Calculated properties

Al substituting for Hf at the (011) twin boundary in monoclinic HfO$_2$ (q = -1, boundary area per solute 1.13 nm²) was studied in HSE06 hybrid DFT (remark: not checked against measurements; no finite-size charge correction; the two grains differ in potential), where its energy of the solute at its most stable segregation site minus that on a substitutional site in bulk HfO$_2$ equals -1.49 eV.